DFT results

We ran HSE06 on the complex formed by a Si atom occupying a Hf lattice site and a Sc atom occupying a Hf lattice site (Si_Hf–Sc_Hf) in o-HfO2 [No. 29] (charge 0, spin 1/2, about C1 symmetry, nucleus: Hf with 7 O at 2.03 to 2.29 Å, 4.77 Å from the atom with the most spin) (remark: a lower, rearranged state exists; the electron may be partly the host's own; the isotropic part lacks core polarization) and found that its isotropic hyperfine coupling constant of ¹⁷⁷Hf is 1.78 MHz and its ¹⁷⁷Hf anisotropic hyperfine parameter b (A∥ = a + 2b) is 0.31 MHz.